Compound, Symmetry, System, Theory, Remark, Surface energy per unit area [J m⁻²]
orthorhombic CdInGaSnP₄(101) surface, P222, -, r²SCAN+rVV10, may be polar, 0.90
rhombohedral Re₃C(0001) surface, R3̄c, -, r²SCAN, -, 2.71
tetragonal TaNb₂B₂(110) surface, P4/mbm, -, r²SCAN, -, 3.43
rhombohedral NaLiSn₂Br₃Cl₃(011̄2) surface, R3, alt. termination, r²SCAN+rVV10, -, 0.27
Cd4TeS3, P3m1, (11-21) surface, r²SCAN, -, 0.43
monoclinic LaMg₅Sb₉Se₉S₁₁(101̄) surface, Cm, -, r²SCAN, -, 0.21
orthorhombic In₁₈O₁₉(013) surface, Imm2, -, r²SCAN, -, 0.70
monoclinic Li₅Al₁₀Nb₃V₂N₂₀(102) surface, P2₁, -, r²SCAN, may be polar, 1.92